1. Pt4Ag3 [Cm, monoclinic]: r²SCAN nearest-neighbour spacing d(Pt–Pt) 2.77 Å, distance between the nearest platinum and silver atoms 2.78 Å, nearest-neighbour spacing d(Ag–Ag) 2.79 Å
2. YIr3 [R-3m, rhombohedral]: r²SCAN average volume per atom 17.6 Å³ per atom
3. CeHICl [P63mc, hexagonal]: r2SCAN+rVV10 shifted to the HSE06 gap long-wavelength refractive index 1.93, ε_inf 3.72, refractive index at 589 nm 1.96, birefringence in the long-wavelength limit 0.060, 589 nm birefringence 0.066, Abbe number (ν_d) 41
4. CsHgInF6 [Imma]: r2SCAN shifted to the HSE06 gap refractive index n_a at 589 nm 1.54, index of refraction along b at a wavelength of 589 nm 1.53, refractive index n_c at 589 nm 1.53
5. CsAgPtF6 [P312, trigonal]: r²SCAN mean Bader effective charge Q_B of Cs 0.96 e, mean Bader effective charge Q_B of Ag 0.81 e, mean Bader effective charge Q_B of Pt 2.02 e, mean Bader effective charge Q_B of F -0.63 e
6. Ni10GaB3 [Fm-3m, cubic]: r²SCAN CIELAB lightness L* 79, redness (a*) -1, b* value 9, CIE 1976 a,b chroma 9
7. CsGdCdTe3 [Cmcm, orthorhombic]: r2SCAN+rVV10 hole effective mass along a 0.24 m_0, hole effective mass along [001] 1.3 m_0, b-axis hole mass m_h,b 2.3 m_0
8. Rb5CuCl6 [C2/m, monoclinic]: r2SCAN + SOC spin-splitting energy ΔE (VB) 0.00 meV, linear spin-splitting coefficient for holes 0.00 eV Å, conduction-band spin splitting 0.00 meV, spin-splitting coefficient α for conduction electrons 0.00 eV Å
9. rock salt indium monophosphide [Fm-3m, cubic]: r²SCAN CIELAB lightness L* 76, redness (a*) -3, b* value -9, CIE 1976 a,b chroma 9
10. NaLi2TlF6 [R3, rhombohedral]: r²SCAN conduction-band effective mass 0.78 m_0
11. MnRhZnGa [F-43m]: r²SCAN unscreened Drude plasma energy 5.98 eV, lowest-energy plasmon 14.38 eV, solar absorptance of an opaque sample 44 %, T_vis of a 10 nm film 37 %, absorptive part ε_2 of the interband dielectric function averaged from 800 to 2500 nm 12
12. C10H10N4O [Cc, monoclinic]: r2SCAN+rVV10 shifted to the HSE06 gap long-wavelength refractive index 1.78, ε_inf 3.17, refractive index at 589 nm 1.84, birefringence in the long-wavelength limit 0.105, 589 nm birefringence 0.131, Abbe number (ν_d) 17
13. lithium strontium orthophosphate (LiSrPO4) [P61, hexagonal]: r²SCAN Sr quadrupolar coupling magnitude 40.1 MHz, frequency of the uppermost Sr NQR line 6.19 MHz, V_zz(P) -0.58 ×10²¹ V/m², asymmetry parameter of the electric field gradient at P 0.84
14. HfNi5P4 [Immm, orthorhombic]: r²SCAN density of states at the Fermi level with spin-orbit coupling 0.49 per eV per atom, atomisation energy per atom including spin-orbit effects 4.89 eV/atom
15. KNi3(CO3)4 [R32, rhombohedral]: r2SCAN+U net magnetization 0.25 μB/atom
16. Ag3In2Ga2 [C2/m]: r²SCAN per-atom electron population of the occupied Ga(4s) states 1.3, barycentre of the filled part of the Ga 4s band referenced to the Fermi energy -6.24 eV, per-atom electron population of the occupied Ga(4p) states 2.2, barycentre of the filled part of the Ga 4p band referenced to the Fermi energy -3.53 eV
17. Cs2In7Bi [P-4m2, tetragonal]: r²SCAN orbital-resolved DOS at E_F for In 5s (eV⁻¹ per In atom) 0.050, orbital-resolved DOS at E_F for In 5p (eV⁻¹ per In atom) 0.42, orbital-resolved DOS at E_F for Bi 6s (eV⁻¹ per Bi atom) 0.078, orbital-resolved DOS at E_F for Bi 6p (eV⁻¹ per Bi atom) 0.41
18. TlNiCo3O8 [C2/m, monoclinic]: HSE06 max abs(m) in Co atomic spheres 0.98 Bohr magnetons, max abs(m) in Ni atomic spheres 0.95 Bohr magnetons
19. CsTl2NbF8 [P2/m, monoclinic]: r²SCAN energy above the convex hull 80 meV/atom, crystal binding energy relative to isolated atoms 4.37 eV/atom, crystallographic density D_x 4.83 g cm⁻³, ΔE_f with SOC -2.818 eV/atom
20. Cs3NaCd2F9 [P-3m1, trigonal]: r²SCAN net magnetization 0.07 μB/atom
21. NaEu(C2O4)(SO3)·3H2O [P-1]: r2SCAN+rVV10 shifted to the HSE06 gap index of refraction at 589 nm for light polarized 30° from the c-axis 1.81, index of refraction at 589 nm along a principal axis tilted 55° from a 1.88, index of refraction at 589 nm along a principal axis tilted 35° from a 2.34
22. PtGaSb [F-43m, cubic]: r²SCAN unscreened Drude plasma energy 5.61 eV, lowest-energy plasmon 14.93 eV, solar absorptance of an opaque sample 42 %, T_vis of a 10 nm film 22 %, absorptive part ε_2 of the interband dielectric function averaged from 800 to 2500 nm 24
23. La2Br5 [P21/m, monoclinic]: r2SCAN+rVV10 average QTAIM atomic volume of La 23.4 Å³, average QTAIM atomic volume of Br 34.9 Å³
24. Tl2InCl5 [C2/c]: r2SCAN+rVV10 distance between the nearest indium and chlorine atoms 2.47 Å, distance between the nearest thallium and chlorine atoms 3.08 Å
25. thulium trinitrate (Tm(NO3)3) [P21/c, monoclinic]: r2SCAN+rVV10 mean Bader effective charge Q_B of Tm 2.30 e, mean Bader effective charge Q_B of N 0.91 e, mean Bader effective charge Q_B of O -0.56 e
26. CaAu2GaAl [P4/nmm]: r²SCAN C11 123 GPa, C12 54.1 GPa, C13 78.3 GPa, C33 137 GPa, C44 30.2 GPa, C66 23.0 GPa
27. RbMgScCl6 [P-31c]: r2SCAN+rVV10 effective mass of electrons in the (001) plane 38 m_0
28. CoSi4 [I4/mmm]: r²SCAN ε_2^inter(0.5 eV) 38, ε_2^inter(0.75 eV) 30, ε_2^inter(1 eV) 26, ε_2^inter(1.25 eV) 27, ε_2^inter(1.5 eV) 25, ε_2^inter(2 eV) 16
29. CaRh2In5 [Immm, orthorhombic]: r²SCAN distance between the nearest rhodium and indium atoms 2.61 Å, distance between the nearest calcium and indium atoms 3.52 Å
30. Th6AsSe2S3 [C2/m, monoclinic]: r²SCAN V_zz(As) 0.10 ×10²¹ V/m², asymmetry parameter of the electric field gradient at As 0.57, As quadrupolar coupling magnitude 0.716 MHz, frequency of the uppermost As NQR line 0.377 MHz, V_zz(Se) 1.12 ×10²¹ V/m², asymmetry parameter of the electric field gradient at Se 0.07
31. Li2MnV2S6 [C2/m, monoclinic]: r²SCAN μ_Mn 3.38 Bohr magnetons, μ_V 1.67 Bohr magnetons
32. Ca2Pt2Al3Sn [Cm, monoclinic]: r²SCAN C44 76.8 GPa, C55 44.0 GPa, C66 41.8 GPa, C15 -2.6 GPa, C25 1.5 GPa, C35 1.3 GPa